crystal  system  method  remark  difference in gas-referenced transition-state energy between the covered and clean surfaces (covered − clean) [eV]
decomposition of surface-bound CO2 to surface-bound CO and O on Ru(0001) already carrying 9.8 O adatoms per nm²  slab area 1.02 × 10⁻¹⁴ cm² per cell  RPBE//rev-vdW-DF2  it binds differently on the clean surface  0.94
the reaction HCOOH* → COOH* + H* on Mo(110) precovered with 8.9 Cl per nm²  1.12 nm² cell  RPBE//rev-vdW-DF2  the layer rearranges into a higher form than its reference, and a lower one may exist; it binds differently on the clean surface  2.69